GGA-PBEsol gives W3ReTe8 in P-6m2, No. 187 (at 1.5 GPa) (remark: doubtful) a density of states N(E) averaged over approximately E_F ± 0.4 eV of 0.285 states/eV per atom.

GGA-PBE predicts that Ga3Al3N5P in P3m1 (-0.5% uniaxial strain along [1-100]) has a density of states N(E) averaged over approximately E_F ± 0.4 eV of 0.058 states/eV per atom, a ΔE vs. the undeformed cell of 0.252 meV/atom and a σ_uniaxial (tensile > 0) of -1.226 GPa.

PBE+D3(BJ) gives W2TiMoSe8 in Pmm2, No. 25 (-1% biaxial strain parallel to (010)) a density of states N(E) averaged over approximately E_F ± 0.4 eV of 0.327 states/eV per atom, a ΔE vs. the undeformed cell of 2.827 meV/atom and an avg. in-plane stress (+ = tension) of -2.175 GPa.

GGA-PBEsol gives MnFeTi4O8 in F-43m, No. 216 (-1% biaxial strain parallel to (001)) a density of states N(E) averaged over approximately E_F ± 0.4 eV of 0.625 states/eV per atom, a spin polarization around the Fermi energy of -38.71 %, a largest atomic spin magnetic moment of 4.159 μB, a ΔE vs. the undeformed cell of 1.147 meV/atom and an avg. in-plane stress (+ = tension) of -1.585 GPa.

GGA-PBEsol predicts that HfNb3O8 in C222, No. 21 (lattice fixed to that of HfTi3O8) has a density of states N(E) averaged over approximately E_F ± 0.4 eV of 0.684 states/eV per atom.

AM05 predicts that Hf2ZrTaO8 in Pmm2, No. 25 (remark: doubtful) has a density of states N(E) averaged over approximately E_F ± 0.4 eV of 0.287 states/eV per atom.

GGA-PBEsol gives HfZr2VN4 in Pmm2 (no spin) a density of states N(E) averaged over approximately E_F ± 0.4 eV of 0.497 states/eV per atom.

GGA-PBEsol predicts that TaRuSi in Ima2, No. 46 (-1% biaxial strain parallel to (001)) has a density of states N(E) averaged over approximately E_F ± 0.4 eV of 0.679 states/eV per atom, a ΔE vs. the undeformed cell of 3.833 meV/atom and an avg. in-plane stress (+ = tension) of -4.094 GPa.

GGA-PBEsol predicts that HfZrNb2O8 in Amm2, No. 38 has a density of states N(E) averaged over approximately E_F ± 0.4 eV of 0.573 states/eV per atom.

r²SCAN predicts that HfNbTi2O8 in Pmmm has a density of states N(E) averaged over approximately E_F ± 0.4 eV of 0.458 states/eV per atom.

GGA-PBEsol predicts that CoNi5O6 in P-3m1, No. 164 (-1.2% biaxial strain parallel to (0001)) has a density of states N(E) averaged over approximately E_F ± 0.4 eV of 0.306 states/eV per atom, a spin polarization around the Fermi energy of -53.04 %, a largest atomic spin magnetic moment of 2.322 μB, a ΔE vs. the undeformed cell of 1.963 meV/atom and an avg. in-plane stress (+ = tension) of -2.703 GPa.

r2SCAN+rVV10 gives Hf2GeSiTe8 in Pmmm, No. 47 a density of states N(E) averaged over approximately E_F ± 0.4 eV of 0.541 states/eV per atom.

GGA-PBE gives Co4Hf4Si7 in I4/mmm, No. 139 (+3% biaxial strain parallel to (001)) a density of states N(E) averaged over approximately E_F ± 0.4 eV of 0.480 states/eV per atom, a ΔE vs. the undeformed cell of 31.04 meV/atom and an avg. in-plane stress (+ = tension) of 11.46 GPa.

vdW-DF-cx predicts that MnFe2 in C2/m, No. 12 (remark: doubtful) has a density of states N(E) averaged over approximately E_F ± 0.4 eV of 1.228 states/eV per atom and a largest atomic spin magnetic moment of 1.383 μB.

DFT-LDA gives V2S3Se in P-6m2, No. 187 (+1.5% biaxial strain parallel to (0001)) a density of states N(E) averaged over approximately E_F ± 0.4 eV of 0.683 states/eV per atom, a spin polarization around the Fermi energy of -9.33 % and a largest atomic spin magnetic moment of 0.541 μB.

DFT-LDA gives Ti3NbAl2C2 in P-6m2, No. 187 a density of states N(E) averaged over approximately E_F ± 0.4 eV of 0.369 states/eV per atom and a ΔE vs. P3m1 order of -0.222 meV/atom.

optB88-vdW gives Os3NiSb3As5 in Pm, No. 6 ((001) in-plane biaxial strain of -3%, no out-of-plane cell relaxation) a density of states N(E) averaged over approximately E_F ± 0.4 eV of 0.255 states/eV per atom.

DFT-LDA gives Ag2Ga2Se3Te in P3m1, No. 156 a density of states N(E) averaged over approximately E_F ± 0.4 eV of 0.553 states/eV per atom.

PBE+D3(BJ) predicts that NbMo3S8 in P-6m2 (+1.5% biaxial strain in the (0001) plane) (remark: doubtful) has a density of states N(E) averaged over approximately E_F ± 0.4 eV of 0.190 states/eV per atom.

r²SCAN gives HfNbO4 in P21/m, No. 11 a density of states N(E) averaged over approximately E_F ± 0.4 eV of 0.339 states/eV per atom.

GGA-PBEsol gives Nb3VSe4Te4 in P3m1, No. 156 (+1% biaxial strain parallel to (10-10)) (remark: doubtful) a density of states N(E) averaged over approximately E_F ± 0.4 eV of 0.726 states/eV per atom and a spin polarization around the Fermi energy of -3.59 %.

GGA-PBE predicts that ZrTaNbN3 in C2/c (+0.5% uniaxial strain along [001]) has a density of states N(E) averaged over approximately E_F ± 0.4 eV of 0.347 states/eV per atom, a ΔE vs. the undeformed cell of 0.290 meV/atom and a σ_uniaxial (tensile > 0) of 1.593 GPa.

r²SCAN predicts that WTi3O8 in C2/m, No. 12 (-1% biaxial strain parallel to (001)) (remark: doubtful: the average over energy may be far from the value at the Fermi level itself, and can even change the other way) has a density of states N(E) averaged over approximately E_F ± 0.4 eV of 0.389 states/eV per atom and a spin polarization around the Fermi energy of 52.48 %.

DFT-LDA predicts that Li3Fe3PdO8 in R-3m has a density of states N(E) averaged over approximately E_F ± 0.4 eV of 0.652 states/eV per atom, a spin polarization around the Fermi energy of -3.76 % and a largest atomic spin magnetic moment of 3.719 μB.

GGA-PBEsol gives WN in P63mc a density of states N(E) averaged over approximately E_F ± 0.4 eV of 0.388 states/eV per atom.

LDA (VWN) predicts that Ti4Ni4GeSi3 in Pm, No. 6 has a density of states N(E) averaged over approximately E_F ± 0.4 eV of 0.541 states/eV per atom.

GGA-PBE predicts that Fe2In in Cmmm, No. 65 (lattice fixed to that of Fe2Al) has a density of states N(E) averaged over approximately E_F ± 0.4 eV of 0.807 states/eV per atom and a largest atomic spin magnetic moment of 1.982 μB.

GGA-PBEsol predicts that Nb5N6 in P63/mcm (+2% biaxial strain in the (11-20) plane, other dimensions held) has a density of states N(E) averaged over approximately E_F ± 0.4 eV of 0.299 states/eV per atom, a ΔE vs. the undeformed cell of 17.75 meV/atom and an avg. in-plane stress (+ = tension) of 12.83 GPa.

GGA-PBEsol predicts that Sn2Si5 in R3m, No. 160 has a density of states N(E) averaged over approximately E_F ± 0.4 eV of 0.151 states/eV per atom.

WC predicts that CoMgTi4O8 in F-43m has a density of states N(E) averaged over approximately E_F ± 0.4 eV of 0.752 states/eV per atom and a largest atomic spin magnetic moment of 0.001 μB.

GGA-PBEsol predicts that Nb2O2F3 in C2/c, No. 15 ((001) in-plane biaxial strain of +3%, no out-of-plane cell relaxation) (remark: doubtful) has a density of states N(E) averaged over approximately E_F ± 0.4 eV of 0.404 states/eV per atom.

LDA+U gives InCuO in Cmme (remark: doubtful: the average over energy may be far from the value at the Fermi level itself, and can even change the other way) a density of states N(E) averaged over approximately E_F ± 0.4 eV of 0.126 states/eV per atom.